Simulation summary

Q: What does r2SCAN+U give for K2SrPuO4 in P2/m?
A: The nearest neighbours (Pu–O) is 2.18 Å, the nearest neighbours (Sr–O) is 2.50 Å and the nearest neighbours (K–O) is 2.73 Å.

Task: estimate the r2SCAN meta-GGA result for rhombohedral CsNa2TlF6 in R3.
Answer: nearest neighbours (Tl–F) 2.18 Å, nearest neighbours (Na–F) 2.23 Å and nearest neighbours (Cs–F) 2.88 Å

Task: estimate the r2SCAN+U result for orthorhombic NaNi4(PO4)3 in Pnnm.
Answer: nearest neighbours (P–O) 1.50 Å, nearest neighbours (Ni–O) 1.94 Å and nearest neighbours (Na–O) 2.47 Å

Q: What does r2SCAN meta-GGA give for tetragonal Pd5AuAs in P4/mmm?
A: The elastic constant (C11) is 212 GPa, the elastic constant (C12) is 146 GPa, the elastic constant (C13) is 138 GPa, the elastic constant (C33) is 221 GPa, the elastic constant (C44) is 53.6 GPa and the elastic constant (C66) is 63.1 GPa.

Task: estimate the r2SCAN meta-GGA result for monoclinic Pb2In(PO4)(P2O7) in P2_1/c.
Answer: bulk modulus 58 GPa

Q: What does r2SCAN meta-GGA give for L21 Au2TiIn?
A: The permittivity at 633 nm (ε1) is 9.8 and the permittivity at 633 nm (ε2) is 21.

Q: What does r2SCAN+U give for monoclinic CaLaCoNbO6 in Pc?
A: The elastic constant (C11) is 255 GPa, the elastic constant (C12) is 115 GPa, the elastic constant (C13) is 119 GPa, the elastic constant (C22) is 234 GPa, the elastic constant (C23) is 117 GPa and the elastic constant (C33) is 238 GPa.

Task: estimate the r2SCAN+rVV10 result for KBiMgI6 in P312.
Answer: energy above hull 29 meV/atom, cohesive energy 2.54 eV/atom, density 4.50 g/cm³ and formation energy with spin-orbit coupling -0.941 eV/atom